[HSE06] pseudobrookite Ga2TiO5: net spin moment = 0.00 μB/atom
[r2SCAN] Li3Ca2PN4 [P-3m1]: net spin moment = 0.00 μB/atom
[r²SCAN+rVV10] ZnGaAsTe [No. 164]: net spin moment = 0.00 μB/atom
[r2SCAN] BaHfN2 [No. 166]: net spin moment = 0.00 μB/atom
[r2SCAN] Th2Ir2Pt4Ga [No. 166]: net spin moment = 0.00 μB/atom
[r2SCAN] Th3ZrO8 [No. 166]: net spin moment = 0.00 μB/atom
[r²SCAN+rVV10] MgSi4As18 [No. 55]: net spin moment = 0.00 μB/atom
[r2SCAN] ZrZnAlGe [No. 47]: net spin moment = 0.00 μB/atom